Calculated properties

| Formula | Case | Functional | Remark | Lower limit of log10 of the uptake rate on Cu(111) over that on hydroxylated Si3N4 (150 °C) | Lower limit of log10 of the uptake rate on Cu(111) over that on hydroxylated Si3N4 (250 °C) | Upper limit of log10 of the uptake rate on Cu(111) over that on hydroxylated Si3N4 (150 °C) | Upper limit of log10 of the uptake rate on Cu(111) over that on hydroxylated Si3N4 (250 °C) |
|---|---|---|---|---|---|---|---|
| bare Cu(111) vs. β-Si3N4(0001) (6.0 nm⁻² OH, 6.0 nm⁻² NH) | initial uptake of HfCl4 after the inhibitor acetic acid (100 Pa; a full layer wherever it stays), precursor gas at 10 Pa | transition-state theory on r²SCAN+rVV10 (no better than guessing on published processes) | this method missed its lab check on sticking probabilities; first steps on ideal surfaces, not a film's selectivity; the limits are for a further step that takes 1 s or no time; the slab has a lower form; this approach missed its lab check on selectivity; uptake on Cu(111) is rough; uptake on hydroxylated Si3N4 may be too low | 0.0 | 0.0 | 6.8 | 6.5 |